DFT results

| formula | system | method | remark | Zn 1s binding energy shift without final-state effects, relative to the Zn average in the defect-free film [eV] | initial-state ΔBE(Zn 1s) vs. the same atom without the defect [eV] |
|---|---|---|---|---|---|
| amorphous In-Zn oxide (In:Zn = 1:2) | Zn atom (bonded to 4 O; 3.11 Å from the defect) at interstitial H (charge -1; as a hydroxyl; nearest metals Zn at 2.2 Å, Zn at 2.4 Å, Zn at 2.5 Å, Zn at 2.5 Å and Zn at 2.6 Å) | r2SCAN | not checked against measurements; a learned potential made the glass; it may ionize in a larger cell; metals trap two of the electrons, and in HSE06 such forms are almost never as stable as charge +1; includes a lasting rearrangement of the glass; without the cell's charged background, about 0.2 eV higher per unit of positive charge; with the core hole its sign may differ | 0.18 | 0.10 |
| amorphous gallium zinc oxide with an atomic Ga:Zn ratio of 2:1 | Zn atom (bonded to 4 O; 3.82 Å from the defect) at an O vacancy with one H 2.3 Å away (charge -1; as H on metal; the missing O was bonded to 2 Ga and 1 Zn; the metals nearest to the vacant site are Zn at 1.2 Å, Ga at 1.7 Å, Ga at 2.5 Å, Ga at 3.0 Å and Ga at 3.1 Å) | r2SCAN | not checked against measurements; a learned potential made the glass; metals trap two of the electrons; without the cell's charged background, about 0.2 eV higher per unit of positive charge; with the core hole its sign may differ | -0.09 | 0.04 |